Formula & Symmetry & Case & Theory & Remark & Result \\
\hline
cubic ordered Ga$_{0.75}$Al$_{0.25}$P & P-43m, cubic & Ti in an interstitial position, chemically ordered alloy & DD-RSH-CAM & this charge state isn't settled & d$_{min}$(Ti–P), q = +3 2.39 angstrom; d$_{min}$(Ti–Ga), q = +2 2.61 angstrom; d$_{min}$(Ti–Ga), q = +1 2.58 angstrom; d$_{min}$(Ti–Ga), q = 0 2.56 angstrom \\
a free-standing (101) film of 6 cation layers cut from anatase (I41/amd) TiO2 & - & 2×1 cell, bare, doped with 2 Sc for Ti and 1 O vacancy per 39 Å² cell, dopants in the outermost cation layer & r2SCAN+rVV10 & this method missed its lab check & E$_{seg}$ (vs. film center, < 0 favorable) -0.116 eV per Sc \\
orthorhombic titanium monosilicide & Pnma, orthorhombic & vacancy-mediated migration of Y, replacing titanium, paired with a titanium vacancy, axes b < c < a, rich limits from the pure elements or spontaneous vacancy formation, competing compounds not considered & r²SCAN & this method missed its lab check; diffusion in real samples may be far faster & activation energy of diffusion with equilibrium vacancies, Ti-rich 6.65 eV; activation energy of diffusion with equilibrium vacancies, Si-rich 5.04 eV \\
regular Si-Si bond with added NH near the interface of SiO2 on Si0.75Ge0.25(001) strained to Si & - & depth in Si$_{0.75}$Ge$_{0.25}$ = 1.6 Å, relative to interface 1 & HSE & one site in one model; shallow levels aren't counted; a lower structure may be missing & stable charge state across the Si$_{0.75}$Ge$_{0.25}$ band gap 0.00 e \\
isolated Cr adatom on the clean p(2×2) buckled-dimer Si(100) surface & - & - & r2SCAN+rVV10 & this method missed its lab check on barriers; the adatom is metastable, as it's lower once it enters or rearranges the surface; probably depends on the cell's size & hopping barrier along the easiest diffusion direction 0.431 eV \\
amorphous In-Zn mixed oxide with a molar In-to-Zn ratio of 2:1 & - & H atom (of a hydroxyl; nearest O at 0.986 and 1.75 Å; its O has In at 2.19 Å (which has 6 O), In at 2.23 Å (5 O), In at 2.23 Å (5 O)) at interstitial H (charge +1; as a hydroxyl; nearest metals Zn at 2.3 Å, In at 2.6 Å, In at 2.7 Å, In at 2.7 Å and In at 2.8 Å) & r²SCAN & such values missed their lab check, which had only other elements; a learned potential made the glass; the structure isn't a minimum in HSE06 & quadrupolar coupling C_Q(²H) 0.224 MHz; electric-field-gradient (EFG) asymmetry η 0.05 \\
amorphous In-Ga mixed oxide with a molar In-to-Ga ratio of 3:1 & - & In atom (bonded to 6 O at 2.03 to 2.52 Å), pristine, quenched model 8 & HSE06 on r2SCAN geometries & such values missed their lab check, which had only other elements; a learned potential made the glass & indium-115 quadrupolar coupling C_Q -391 MHz \\
O interstitial near the interfaces of a Hf$_{0.5}$Zr$_{0.5}$O$_{2}$/SiO$_{2}$/Si(001) gate stack & - & 1.5 Å into the amorphous SiO2 from interface 2, the first interface of SiO2 with Hf0.5Zr0.5O2, bonded to 1 O + 1 Si at charge 0, bonded to 2 Si at charge -2 & r²SCAN & one site in one model; the defect moves or rebonds away from this site; not converged with the cell's size; its depth differs with its charge; the same calculation in HSE06 missed its lab check & defect effective U parameter centered on charge state -1 -0.92 eV \\
amorphous In-Zn mixed oxide with a molar In-to-Zn ratio of 1:3 & - & O atom (neighbours Zn at 1.90 Å (which has 4 O), Zn at 2.01 Å (4 O), Zn at 2.02 Å (4 O), In at 2.08 Å (5 O); 2.39 Å from the defect) at an O vacancy (charge +2; the missing O was bonded to 2 In and 2 Zn; nearest metals Zn at 2.1 Å, Zn at 2.5 Å, In at 2.5 Å, Zn at 2.9 Å and In at 2.9 Å), spectral broadening 1 eV, measured ZnO peak used as the energy calibration standard & LAK with a full core hole on r2SCAN geometries & not checked against measurements; a learned potential made the glass; includes a lasting rearrangement of the glass & O K-edge absorption intensity at the top of peak 1 of 3 (as a cross section) 0.80 Mb; O K-edge XANES peak height (absolute cross section, 2nd of 3 peaks) 0.89 Mb; photoabsorption cross-section σ at the 3rd of 3 O K-edge peaks 0.47 Mb \\
(101)-oriented alpha-cristobalite SiO$_{2}$ with 4.9 Q3 Si-OH surface sites per nm² & - & band of the O-H stretch of weakly hydrogen-bonded OH bonded to Si (the lower in wavenumber of 2 such; one mode per cell) at the reacting site before the step O-H* + Hf(MeCp)2Me(OMe) → O-Hf(MeCp)2(OMe)* + CH4, 1.6 nm² supercell & rev-vdW-DF2 & - & average bond length for the stretching mode 0.981 angstrom \\
the reactant complex of the gas-phase abstraction Al(N(CH3)2)3 + O → Al(CH3NCH2)(N(CH3)2)2 + OH & - & triplet & PBE0-D3(BJ)//ωB97X-D3(BJ) & not checked against measurements & H − H(separated reactants) at 298 K -233.2 kJ mol⁻¹ \\
cubic tantalum(IV) carbide & Fm-3m, cubic & freestanding 0.67 nm thick membrane with (100) surface orientation, made, number of atomic layers: 3, T: 300 K, transport axis: [011] & r²SCAN & not checked against measurements & ballistic conductance per unit width for a Fermi level shift of -0.2 eV 8.02 G₀/nm; ballistic conductance per unit width for a Fermi level shift of -0.1 eV 8.34 G₀/nm; ballistic conductance per unit width for a Fermi level shift of +0.1 eV 8.84 G₀/nm; ballistic conductance per unit width for a Fermi level shift of +0.2 eV 9.05 G₀/nm \\